Compound; Case; Functional; Remark; Result
the aqueous cleavage of the Si-Si bond of Si(SiH3)2(OH)-SiH3 (a cluster model of silicon) by water; 3 further explicit waters, in pure water, an alternative to the lowest path found, direct path with no adduct; DLPNO-CCSD(T)/CBS//B3LYP-D4 plus ωB97M-V/SMD solvation; this method missed its lab check; Gibbs energy barrier at 25 °C (largest rise from the reactants or any minimum reached first) 122.9 kJ/mol
isolated Ar atom on free-standing pristine single-layer 1H-WS₂; -; RPBE-D3(0) on r²SCAN+rVV10 geometries; r2SCAN+rVV10 missed its lab check on the few such cases measured; adsorption energy (in its physisorption well, negative if bound) -0.109 eV
a-Si₃N₄ surface bearing 4.3 NH₂ groups and 4.3 NH groups per nm²; "reaction Ru(tmm)(CO)3 → Ru(tmm)(CO)2* + CO (Ru(tmm)(CO)3 = tricarbonyl(trimethylenemethane)ruthenium) at a full inhibitor layer of benzenethiol (bound by PhSH + NH2* → C6H5S* + NH3; 3.4 per nm²), surface cell area 1.16 nm²"; ωB97M-V//r²SCAN+rVV10; "not checked against measurements; its edge-sharing tetrahedra may be unusually reactive; one patch of a glass that a learned potential made; the slab has a lower form"; "reaction energy (from the separated reactants to the adsorbed products) 2.16 eV; reaction energy (from the separated reactants to the separated products) 2.32 eV"
atomic F adsorbed on fluorinated hexagonal La2O3(0001), with 15.0 F per nm²; coverage of 0.83 nm⁻²; r²SCAN+rVV10; "one of several forms of this termination; the surface is metastable, as it has a lower form; a bond of the surface opens"; shortest bond from adsorbate F to surface La 2.41 Å
pair of neutral Co and Bi atoms in vacuum; lowest electronic state found, relative to the separated-atom limit; scalar-relativistic PBE0; not checked against measurements; "interaction energy (0.8 Å apart) 494.0 eV; interaction energy (0.9 Å apart) 306.5 eV"
shorted SrIrO₃(001)/BaTiO₃(001)/SrIrO₃(001) MFM stack (tetragonal P4mm ferroelectric, IrO₂ electrode termination); 17 cation planes thick, ending in BaO, cubic perovskite SrIrO3 strained to fit the film, abrupt single-domain model, at the interface that the polarization points away from; r²SCAN+rVV10; not checked against measurements; "areal density of contacts from the film's O to the electrode's Ir 6.4 per nm²; shortest length of contacts from the film's O to the electrode's Ir 1.99 Å; mean length of contacts from the film's O to the electrode's Ir 1.99 Å; areal density of contacts from the film's Ba to the electrode's O 25.4 per nm²; shortest length of contacts from the film's Ba to the electrode's O 2.95 Å; mean length of contacts from the film's Ba to the electrode's O 2.95 Å"
polar orthorhombic (Pca21) Hf₀.₇₅Zr₀.₂₅O₂ with La on 12.5% of the cation sites and compensating vacancies on 3.12% of the O sites; zero external stress, one Hf₂₁Zr₇La₄O₆₂ SQS supercell, one domain, index 1 for the long axis and 3 for the polar axis, pointing along P relative to fluorite; HSE06; "not checked against measurements; the polar phase is strongly distorted; uncertain, as one strain is very soft; functionals disagree widely"; piezoelectric constant d33 0.5 pm/V
first-order saddle point on the gas-phase ligand-exchange pathway from MoF₅ + SiH₂Cl₂ to MoClF₄ + SiH₂ClF; on the doublet potential energy surface; ωB97X-D3(BJ); -; "Si-F distance (forming bond) 1.82 Å; Si-F Mayer bond order (forming bond) 0.58"